[r²SCAN+rVV10] initially clean α-MoO₃(010) surface after adsorption of 5.4 HF molecules per nm², removal of one surface atom as H2O(g), 1.29 nm^2 surface supercell (remark: not checked against measurements; a rebuilt layer, which a real surface needn't reach; an upper bound; the slab may be too thin): ΔE_removal at the most favorable site found, with any ligands drawn from the surface = 0.94 eV
[rev-vdW-DF2] on-surface decomposition of Al(CH₃CH(CH₂)CH₃)2Br* to Al(CH₃CH(CH₂)CH₃)2* and Br* on D0₂₃ ZrAl₃(110) with Al termination (remark: this method missed its lab check; a lower path, on which other bonds change too, may exist): activation barrier relative to the adsorbed reactant = 0.18 eV, transition-state energy referenced to the vapour-phase reactant = -1.56 eV
[DFT-HSE06] Zr substituting for S in free-standing monolayer 2H-WS₂ (remark: such sites, shapes and spins missed their lab check): total spin moment, charge state -1 = 1 Bohr magnetons, d_min(Zr–W) in charge state -1 = 2.70 Å, q_Bader(Zr), charge state -1 = 1.29 e
[ωB97M-V/SMD//B3LYP-D4] the aqueous oxidation of the Si-Ge bond of SiH2(GeH3)-GeH3 (a cluster model of SiGe) by H2O2, 1 further explicit water, etchant at 1 mol/L, an alternative to the lowest path found, multistep oxidation (remark: this method missed its lab check; ωB97M-V's barriers for Ge and SiGe are far above those from measured etch rates): maximum Gibbs energy rise from the reactants or any minimum to a later transition state at 25 °C = 144.1 kJ/mol
[DFT-r2SCAN] Si diffusion along the Σ13 (510)[001] symmetric tilt grain boundary in bcc W (remark: this method missed its lab check; may depend on the cell's width): total activation energy for diffusion along [15̄0] = 5.48 eV, activation energy difference relative to bulk diffusion, along the easiest direction = -1.59 eV, activation enthalpy of s·δ·Dgb relative to volume diffusion, lowest-energy direction = -3.67 eV
[ωB97M-V//ωB97X-D3(BJ)] protolytic cleavage of a ligand from IrF₆ by CH₃C(O)OH yielding Ir(CH₃C(O)O)F₅ and HF in the gas phase: Eckart tunnelling factor κ at 100 °C for the highest TS = 1, Eckart tunnelling factor κ at 200 °C for the highest TS = 1, Eckart tunnelling factor κ at 300 °C for the highest TS = 1, Eckart tunnelling factor κ at 400 °C for the highest TS = 1
[DFT-r2SCAN] 3C-SiC, Fe_C defect, charge state +3, 3 unpaired electrons, off-site Fe resembling a vacancy-interstitial pair: on-site spring constant k_min of iron in the most compliant direction = 15.6 eV/Å², middle eigenvalue of the on-site force-constant matrix of Fe = 22.3 eV/Å², on-site force constant of Fe along the stiffest direction = 22.3 eV/Å²
[PBEsol on r²SCAN geometries] initially bare Mo(110), then modified (added Br: 3.6 per nm²), recoil ejection of MoBr from the surface, kick along the outward normal to the group MoBr as a whole with ligands that it shared with its neighbours, which has 10 Mo-Mo and 2 Br-Mo bonds to the surface and whose Mo lies 2.07 Å below the highest atom, 0.84 nm² cell at 0 K (remark: the same calculation in r2SCAN missed its lab check on differences between elements' cohesive energies): E_removal (neutral MoBr to infinite separation, unrelaxed) = 9.93 eV
[DD-r²SCAN] ZrHfO₄ [Pc], Nᵢ defect, total magnetic moment 1 μB for q = +4 and 0 μB for q = +3, metastable configuration at q = +3 (remark: one charge is never the lowest (negative U); an unsure charge correction; such barriers missed their lab check, and real ones can be far lower): classical electron-capture energy barrier from the crossing of the configuration-coordinate curves, initial charge +4 = 2.37 eV
[DFT-HSE06] monoclinic HfO2 [P21/c], Al on Hf's site next to a vacancy of O, on the O site with 4 Hf neighbours at a mean 2.20 Å, net spin 0 μB at charge -1 and 1 μB at charge -2 (remark: the pair isn't bound at some charges; such values missed their lab check): reorganization energy in charge state -1, from the optimized geometry of charge state -2 = 0.87 eV, HR factor, q = -1, starting at the q = -2 geometry = 24, effective phonon energy ħΩ in charge state -1, along the -1/-2 configuration coordinate = 29 meV, effective phonon energy ħΩ in charge state -2, along the -1/-2 configuration coordinate = 28 meV
[PBEsol on HSE06 geometries] tetragonal HfSiO₄ [I4₁/amd], Ge_Hf defect, charge +1, spin 1/2, about C1 symmetry, nucleus: O with 1 Si at 1.61 Å and 2 Hf at 2.11 to 2.24 Å, 2.61 Å from the atom with the most spin: isotropic ¹⁷O HFCC = -1.68 MHz, anisotropic part b of the ¹⁷O hyperfine interaction (A∥ = a_iso + 2b) = -11.2 MHz, CQ(¹⁷O) = -1.66 MHz, spin density integrated over the atom's Voronoi cell = 0.069 electrons
[PW6B95-D3(BJ)//ωB97X-D3(BJ)] gas-phase protolysis Si(CH3)3(N(CH3)2) + CH3C(O)OH → Si(CH3)2(N(CH3)2)(OC(CH3)(O)) + CH4 (remark: the same calculation in ωB97M-V missed its lab check on activation energies): enthalpy of the singlet transition state relative to the separated reactants at 298 K = 145.2 kJ/mol
[r²SCAN with half a core hole] a-InGaO (In:Ga = 3:1), O atom (neighbours In at 2.17 Å (which has 5 O), In at 2.19 Å (5 O), In at 2.26 Å (4 O), In at 2.32 Å (5 O); 2.41 Å from the defect) at an O vacancy (charge 0; the missing O was bonded to 3 In; nearest metals In at 1.6 Å, In at 1.8 Å, In at 2.3 Å, Ga at 3.6 Å and In at 3.8 Å), 1 eV broadening, energies calibrated against the measured ZnO peak (remark: such values missed their lab check; a learned potential made the glass): O K-edge onset energy (σ = 0.25 Mb) = 530.94 eV, centre of gravity of the oxygen K-edge X-ray absorption spectrum over 528–548 eV = 537.79 eV, X-ray absorption peak energy Ep (O K edge, 1st of 5 peaks) = 532.9 eV, energy position of oxygen K-edge XANES peak 2 of 5 = 535.1 eV, oxygen K-edge NEXAFS peak position (3rd peak out of 5) = 538.6 eV, energy position of peak 4 of 5 in the O K-edge X-ray absorption near-edge structure = 543.2 eV
[r²SCAN+rVV10] free-standing θ-Al₂O₃(001) slab (C2/m) with 6 cation layers, clean surfaces, biaxial strain ε = -2%, indices of the 11.8 × 2.9 × 5.6 Å bulk cell (remark: not checked against measurements): surface stress along the 2.85 Å cell edge (tensile positive) = -0.73 N/m, surface stress σs perpendicular to the 2.85 Å cell vector (negative if compressive) = 3.51 N/m
[RPBE//rev-vdW-DF2] NiCp(NO) adsorbed on Ni-terminated δ-Ni2Si(100) (axes b < a < c) precovered with 5.7 CH3 per nm², cell cross-section 1.05 nm^2 (remark: the same calculation in rev-vdW-DF2 missed its lab check on clean surfaces; the layer rearranges into a higher form than its reference, and a lower one may exist; an adsorbate's ring lies on the surface, and has nearly left its metal; it binds differently on the clean surface): coverage-induced change in adsorption energy from the clean surface (positive if weaker) = 1.77 eV
[DFT-r2SCAN] hexagonal Ru [P6₃/mmc], cleavage fracture on a (0001) plane decorated with Ag_Ru substitutional defects, silver sheet concentration 3.95/nm², equivalent to 1 in every 4 primitive planar cells, neutral supercell, to be split at an interlayer distance of 2.13 Å, Ag in the still intact crystal: q_Bader(Ag) = -0.10 e, minimum Ag-Ru distance = 2.704 Å, expansion perpendicular to the sheet = 0.04 Å